| Formula | Space group | Theory | Remark | Highest Γ-point phonon frequency [cm⁻¹] |
|---|---|---|---|---|
| In3GaSb4 | Cm | PET-OMat-S (machine-learned potential) | without LO-TO splitting | 187 |
| ZrSnS4 | P2/m | r²SCAN+rVV10 | without LO-TO splitting | 336 |
| rhombohedral Ag2Cu3Cl4Br | R3m | PET-OMat-S (machine-learned potential) | without LO-TO splitting | 250 |
| orthorhombic ordered W0.5Mo0.5Si2 | Imma | SevenNet-0 (machine-learned potential) | without LO-TO splitting | 359 |
| orthorhombic FeCoNi | Imm2 | MACE-MPA-0 (machine-learned potential) | without LO-TO splitting | 222 |
| Ni2AuAg | C2/m | PET-OMat-S (machine-learned potential) | without LO-TO splitting | 235 |
| AuSbTe2 | R3m | PET-MAD-S 1.6 (machine-learned potential) | without LO-TO splitting | 145 |
| monoclinic ordered Hf0.5Ti0.5Si2 | P2/c | GGA-PBE | without LO-TO splitting | 397 |
| HfZrTiN3 | Imm2 | PET-MAD-S 1.6 (machine-learned potential) | without LO-TO splitting | 549 |
| orthorhombic TiGaSb | Fdd2 | MACE-MPA-0 (machine-learned potential) | without LO-TO splitting | 195 |
| MoGeSi | I4mm | PET-OMat-S (machine-learned potential) | without LO-TO splitting | 336 |
| orthorhombic Mg3Cu5 | Amm2 | EAM (force field) | without LO-TO splitting | 338 |
| monoclinic Mn2Fe2Co | Cm | MACE-MPA-0 (machine-learned potential) | without LO-TO splitting | 209 |
| tetragonal AuInSn2 | P4/mmm | PET-OMat-S (machine-learned potential) | without LO-TO splitting | 108 |
| orthorhombic Ir2Pd3 | Immm | PET-OMat-S (machine-learned potential) | without LO-TO splitting | 202 |
| monoclinic GaAlS3 | C2/m | PET-OMAD-S (machine-learned potential) | without LO-TO splitting | 400 |
| Th2Cu | I4/mcm | PET-OMat-S (machine-learned potential) | without LO-TO splitting | 132 |
| hexagonal NbMoB4 | P6/mmm | SevenNet-l3i5 (machine-learned potential) | without LO-TO splitting | 753 |
| tetragonal Pb4SnS4Se | I4mm | PET-MAD-S 1.6 (machine-learned potential) | without LO-TO splitting | 235 |
| rhombohedral ordered InP0.5Sb0.5 | R3m | PET-OMat-S (machine-learned potential) | without LO-TO splitting | 277 |
| rhombohedral ordered AlP0.25As0.25Sb0.5 | R3m | GGA-PBE | without LO-TO splitting | 408 |
| monoclinic CdAl5 | P2/m | PET-OMAD-S (machine-learned potential) | without LO-TO splitting | 281 |
| rhombohedral BeSnAs2 | R3m | MACE-MPA-0+D3(BJ) (machine-learned potential) | without LO-TO splitting | 425 |
| rhombohedral ordered GaP0.6As0.4 | R3m | GGA-PBE | without LO-TO splitting | 362 |
| monoclinic In3Ga3Se5Te | Cm | MACE-MPA-0+D3(BJ) (machine-learned potential) | without LO-TO splitting | 254 |
| HfZrN2 | P-6m2 | PET-OMat-S (machine-learned potential) | without LO-TO splitting | 625 |
| rhombohedral Ga5N2P2As | R3m | PET-OMAD-S (machine-learned potential) | without LO-TO splitting | 587 |
| trigonal ScInGa2O6 | P-3m1 | GGA-PBEsol | without LO-TO splitting | 664 |
| Hf4CN | Cmmm | GGA-PBEsol | without LO-TO splitting | 640 |
| Ba2AlSb | Amm2 | PET-OMat-S (machine-learned potential) | without LO-TO splitting | 211 |
| rhombohedral NbMn | R-3m | GGA-PBE | without LO-TO splitting | 233 |
| rhombohedral ordered Cs0.5Rb0.5H | R-3m | GGA-PBEsol | without LO-TO splitting | 720 |